{"compound": "trigonal yttrium oxyfluoride", "system": "gold in an interstitial position (Au_i)", "method": "r2SCAN", "shortest Au–O bond length, q = +4 [angstrom]": 2.05, "shortest Au–O bond length, q = +3 [angstrom]": 2.05, "shortest Au–O bond length, q = +1 [angstrom]": 2.07}
{"compound": "rhombohedral Pb2ZrTiO6 (PZT 50/50)", "space_group": "R3m, #160", "system": "gold atom occupying a titanium lattice site (Au_Ti)", "method": "HSE06", "shortest Au–O bond length, q = +1 [angstrom]": 1.97, "off-centre displacement of the Au atom at charge +1 [angstrom]": 0.17, "shortest Au–O bond length, q = -1 [angstrom]": 1.99, "off-centre displacement of the Au atom at charge -1 [angstrom]": 0.12, "shortest Au–O bond length, q = -3 [angstrom]": 1.98, "off-centre displacement of the Au atom at charge -3 [angstrom]": 1.05}
{"compound": "B-niobia", "system": "gold atom occupying a niobium lattice site (Au_Nb)", "method": "DD-RSH-CAM", "shortest Au–O bond length, q = 0 [angstrom]": 1.94, "off-centre displacement of the Au atom at charge 0 [angstrom]": 0.22, "shortest Au–O bond length, q = -2 [angstrom]": 1.95, "off-centre displacement of the Au atom at charge -2 [angstrom]": 0.20, "shortest Au–O bond length, q = -3 [angstrom]": 2.06, "off-centre displacement of the Au atom at charge -3 [angstrom]": 0.13}
{"compound": "argutite (germanium oxide)", "system": "gold in an interstitial position (Au_i)", "method": "r2SCAN", "shortest Au–O bond length, q = +5 [angstrom]": 1.91, "shortest Au–O bond length, q = +4 [angstrom]": 1.91, "shortest Au–O bond length, q = +3 [angstrom]": 1.89, "shortest Au–O bond length, q = +2 [angstrom]": 1.94, "shortest Au–O bond length, q = +1 [angstrom]": 2.02}